DFT (LDA) gives a CuBiP2S6 monolayer with the CuInP2S6 prototype structure (with the ferroelectric distortion removed, cell fully relaxed) (remark: not checked against measurements) an energy relative to the polar form of 197.89 meV per 10-atom cell.